DFT results

Q: What does HSE03 give for GdMn2Si2 (space group I4/mmm, no. 139)?
A: The average DOS within approximately ±0.2 eV of the Fermi level is 0.354 states/eV per atom, the spin polarization near E_F is -11.47 % and the largest local magnetic moment (spin contribution) is 7.112 μB.